First-principles data

GaAs2 (Pa-3) | PET-OMAD-S (machine-learned potential) (remark: without LO-TO splitting) | highest zone-center phonon frequency: 234 cm⁻¹